Calculations on orthorhombic nickel monosilicide (Pnma, #62) (MnP-type phase, lattice parameters b < a < c, shear deformation in the (101)[010] system with relaxation of the other stresses) with r2SCAN yield a modulus of rigidity at low strain of 130 GPa.
Calculations on cubic copper (Fm-3m, #225) (shear plane (111), shear direction [-1-12], remaining stresses zero) with r2SCAN yield a modulus of rigidity at low strain of 38 GPa.
With r2SCAN, we obtain for cubic rhodium metal (Fm-3m, #225) (shear plane (001), shear direction [100], remaining stresses zero) a modulus of rigidity at low strain of 198 GPa.
Calculations on TaN (Fm-3m) (in shear on (001) along [110], other stresses relaxed) with r2SCAN (remark: in r2SCAN the structure is unstable, or nearly so, even before it's strained) yield a modulus of rigidity at low strain of 45 GPa.
With r2SCAN, we obtain for hexagonal zinc oxide (P63mc, #186) (hexagonal wurtzite, shear plane (10-10), shear direction [-12-10], cell otherwise free to deform) a modulus of rigidity at low strain of 41 GPa.